Calculated properties

gas-phase transition state leading from Mo(CH₂CHCHCH₂)₂ and NH₃ to the oxidative-addition product MoH(CH₂CHCHCH₂)₂(NH₂), along the triplet reaction coordinate; ωB97X-D3(BJ); N-H distance (breaking bond): 1.62 Å; N-H Mayer bond order (breaking bond): 0.31; Mo-N distance (forming bond): 2.12 Å; Mo-N Mayer bond order (forming bond): 0.55; Mo-H distance (forming bond): 1.75 Å; Mo-H Mayer bond order (forming bond): 0.56